At the LAK on r²SCAN geometries level, a Zn atom (bonded to 4 O at 1.94 to 2.02 Å) (the lower in coupling of 2 such) in amorphous In-Zn-O with In:Zn = 1:5 (defect-free, melt-quenched sample 4) (remark: such values missed their lab check; a learned potential made the glass) shows a ⁶⁷Zn C_Q of -13.2 MHz. According to HSE06 on r²SCAN geometries, a Zn atom (bonded to 4 O; 3.84 Å from the defect) at an O vacancy holding two H (charge 0; as two H on metals; the missing O was bonded to 1 Ga and 3 Zn; nearest metals Ga at 1.7 Å, Zn at 2.2 Å, Zn at 2.4 Å, Zn at 2.5 Å and Zn at 3.3 Å) in amorphous Ga-Zn-O with Ga:Zn = 1:2 (remark: such values missed their lab check; a learned potential made the glass; includes a lasting rearrangement of the glass) has a ⁶⁷Zn C_Q of 22.7 MHz.